Calculated properties

Compound & Symmetry & Functional & Result \\
\hline
RbAg₂TaS₄ & Ama2, no. 40 & r2SCAN+rVV10 & m*_DOS (electrons) 3.0 m₀; effective conduction band density of states (300 K) 1.3e+20 per cm³; ΔE to next CB 0.00 eV; effective mass of holes 1.9 m₀; hole density-of-states effective mass 5.3 m₀; effective density of states in the valence band at 300 K 3.1e+20 per cm³ \\
Li₂Sn(OH)₆·2H₂O & P2₁/c, no. 14 & r2SCAN+rVV10 shifted to the HSE06 gap & refractive index n for 589 nm light polarised almost normal to the a–b plane 1.58; nb(589 nm) 1.59; n(589 nm) at 9° from the a axis 1.59 \\
LaRuSn & C2/m, no. 12 & DFT-r2SCAN & average interband ε₂ between 800 and 2500 nm 26 \\
Nb₁₂PtSn₃ & Pmmm, no. 47 & DFT-r2SCAN & average Bader charge of Nb 0.41 e; average Bader charge of Pt -2.01 e; average Bader charge of Sn -0.99 e \\
LiDyW₂O₈ & P2/c, no. 13 & DFT-r2SCAN & me* 5.20 m₀ \\
Ba₂Ag₂F₇ & C2/m, no. 12 & DFT-r2SCAN & elastic constant C11 56.0 GPa; elastic constant C12 37.5 GPa; elastic constant C13 44.5 GPa; elastic constant C22 110 GPa; elastic constant C23 47.7 GPa; elastic constant C33 78.6 GPa \\
MnRh₄AuGa₂ & P4/mmm, no. 123 & DFT-r2SCAN & Ga 4s orbital occupancy per atom 1.2; occupied Ga 4s band centre relative to EF -7.04 eV; Ga 4p orbital occupancy per atom 2.2; occupied Ga 4p band centre relative to EF -3.82 eV \\
GdUTe₄ & Imm2, no. 44 & DFT-HSE06 & computed band gap 0.0 eV \\
Pd₅Zn₂As & Pbam, no. 55 & DFT-r2SCAN & average Bader charge of Pd -0.24 e; average Bader charge of Zn 0.54 e; average Bader charge of As 0.13 e \\
Ac2CoMnO6 & Fm-3m & r2SCAN+U & average Bader charge of Co 1.43 e; average Bader charge of Mn 1.96 e; average Bader charge of Ac 2.29 e; average Bader charge of O -1.33 e \\
Hg₂PaCl₅ & I4/mmm, no. 139 & r2SCAN+rVV10 & net magnetization 0.1 μB per atom \\
half-Heusler HoPtBi & - & DFT-r2SCAN & imaginary part of the interband dielectric function at 3 eV 15; imaginary part of the interband dielectric function at 5 eV 11 \\
Rh4Ge3Si & Pm & DFT-r2SCAN & average volume per atom 15 Å³ per atom \\
SrMg₂Sn₂ & P2₁/m, no. 11 & DFT-r2SCAN & average volume per atom 28 Å³ per atom \\
RhTaO₄ & I4₁md, no. 109 & r2SCAN shifted to the HSE06 gap & static index of refraction (electronic only) 2.51; optical dielectric constant 6.29; optical constant n at 589 nm 2.65; Δn(λ → ∞) 0.071; birefringence at a wavelength of 589 nm 0.063; Abbe number 12 \\
V₅Te₄ & C2/m, no. 12 & DFT-r2SCAN & Pugh's ratio B/G 1.39; longitudinal elastic wave velocity (vl) 3.98 km/s; sound velocity vT (shear mode) 2.41 km/s; average sound speed v_avg 2.67 km/s; ΘD 283 K; κph,min 0.62 W/m-K \\